| compound | symmetry | functional | result |
|---|---|---|---|
| CsRbNbI6 | C2 | r²SCAN+rVV10 | μ0M 0.027 T |
| O8PdSrV2 | P-3m1 | DFT (r2SCAN) | magnitude of CQ(V) 0.623 MHz; highest nuclear quadrupole resonance frequency of vanadium 0.134 MHz |
| Ag3CN3O6S | P-1 | DFT (r2SCAN) | single-crystal elastic constant C44 9.5 GPa; single-crystal elastic constant C55 4.6 GPa; single-crystal elastic constant C66 9.5 GPa; single-crystal elastic constant C14 3.3 GPa; single-crystal elastic constant C15 0.2 GPa; single-crystal elastic constant C16 1.4 GPa |
| ZrPdZnAl | F-43m | DFT (r2SCAN) | V/N 16.4 Å³ per atom |